Simulation summary

LaPt2 (No. 191) by r²SCAN => Im ε_inter at ħω = 3 eV 21, Im ε_inter at ħω = 5 eV 8.5
ZrH2Cl6 (No. 15) by r2SCAN+rVV10 => CBM effective mass 6.20 mₑ